Calculated properties

Si adatom on Pt(111) | rev-vdW-DF2 | shortest Si–Pt bond length between adsorbate and surface: 2.33 angstrom